Simulation summary

a-InGaZnO$_4$ (cooling rate 3 K/ps), In atom (neighbours O at 2.06, 2.07, 2.17, 2.21 and 2.49 Å; nearest metal Zn at 3.09 Å; 2.6 Å from the defect) at an O vacancy (charge +1; the missing O was bonded to 2 In, 1 Ga and 1 Zn; nearest metals Ga at 1.5 Å, Zn at 2.0 Å, In at 2.1 Å, In at 2.6 Å and Zn at 3.3 Å) by HSE06 on r²SCAN geometries (remark: a learned potential made the glass; this form is never the stable one in HSE06) -> s-orbital spin population in the atom's PAW sphere 0.003 electrons, p-electron spin moment of the atom within its PAW sphere 0.001 electrons, d-orbital spin population in the atom's PAW sphere 0.001 electrons